Calculated properties

compound, space group, case, functional, result
K16Au4TeCl11, "I4/mmm, #139", -, r²SCAN, largest local magnetic moment (spin contribution) 0.683 μB
NiSn2, "Fm-3m, #225", "neutral interstitial hydrogen (H_i), 24-atom supercell, Sn-rich conditions", GGA-PBEsol, E_form 0.83 eV
Pd6Zn2B, -, "(111)-cut slab, thickness: approx. 9 Å, indexing: ordered cell", HSE12s, work function 4.61 eV
NiPtCu6, "P4/mmm, #123", -, GGA-PBEsol, calculated energy band gap 0.00 eV
SiSe2, P-4m2, "sheet, 1 layer", HSE06+D3, average nearest-neighbour interatomic distance 2.294 Å; vertical distance between the top and bottom atoms 2.905 Å; a-axis lattice constant 3.551 Å
V6IrGa, Pm-3, "neutral Ga vacancy, 32-atom cell, from the pure elements", PET-OMAD-S (machine-learned potential), E_form 3.55 eV
V7Mo2 (100), "C2/m, #12", 17.9-Å-thick slab, r2SCAN+D3(BJ)-ATM, work function 3.79 eV
1T-niobium diselenide, -, "nickel incorporated on the niobium sublattice (Ni_Nb), 25% Ni-doped", r2SCAN+rVV10, N(E) within ~0.4 eV of E_F 0.564 states/eV per atom